Simulation summary

r2SCAN meta-GGA gives an O atom (neighbours Ga at 1.86 Å (which has 5 O), Ga at 1.88 Å (5 O), Zn at 1.89 Å (4 O); 2.9 Å from the defect) at an O vacancy holding one H (charge -1; as H on metal; the missing O was bonded to 1 In, 2 Ga and 1 Zn; nearest metals Zn at 1.8 Å, Ga at 2.2 Å, Ga at 2.4 Å, In at 2.5 Å and Ga at 2.9 Å) in amorphous InGaZnO$_4$ (a-InGaZnO$_4$) (remark: not checked against measurements; a learned potential made the glass; it may ionize in a larger cell; metals trap two of the electrons, and in HSE06 such forms are almost never as stable as charge +1; includes a lasting rearrangement of the glass; without the cell's charged background, about 0.2 eV higher per unit of positive charge; with the core hole its sign may differ) an O 1s binding energy shift in the initial-state approximation, relative to the O mean in the pristine film of -0.51 eV and an initial-state O 1s core-level binding energy shift relative to the same atom in the defect-free structure of -0.68 eV. transition-state theory on optB88-vdW//r2SCAN+rVV10 predicts that HfCl4 adsorbed on a full inhibitor layer of pyrrole (bound by pyrrole + OH* → C4H4N* + H2O; 3.3 per nm²) on amorphous HfO2 with 6.7 OH per nm² (1.19 nm² cell) (remark: not checked against measurements; one patch of a glass that a learned potential made; with estimated vibrations) has a k$_B$ T² d ln k$_{des}$/dT for molecular desorption at 250 °C of 1.00 eV, a 150 °C rate constant for desorption as the intact molecule, as log10(k/s⁻¹) of 6.3, a 250 °C rate constant for desorption as the intact molecule, as log10(k/s⁻¹) of 8.6 and a 350 °C rate constant for desorption as the intact molecule, as log10(k/s⁻¹) of 10.1. r2SCAN+rVV10 gives a surface O atom (bonded to Si, and to Si of the adsorbate; level with the adsorbate-free surface's top heavy atom) beside the adsorbed product of the step O-SiMe2(NMe2)* + H2O2 → O-SiMe2(OOH)* + HNMe2 (earlier: SiMe2(NMe2)2 binds at O-H and loses NMe2 as HNMe2) on α-cristobalite SiO2(101) with 4.9 single silanols per nm² (coverage 0.61 per nm²) (remark: the product may have lower forms) an oxygen–silicon bond length of 1.60 Å and an oxygen–silicon bond distance to the adsorbate of 1.63 Å. r2SCAN+rVV10 on rescaled rev-vdW-DF2 geometries gives the N_Ni defect 0.2 Å beneath the Al/Ni-terminated (110) surface of NiAl (optimized geometry has N off its nominal site) (remark: the same calculation in rev-vdW-DF2 missed its lab check on pure metals) a ΔE for host + NH$_3$(g) → host with N replacing one Ni + 3/2 H$_2$(g) + Ni(s, ferromagnetic) of 1.42 eV and an energy change on moving the impurity to this site from an equivalent site 4.2 Å below the surface of -0.94 eV.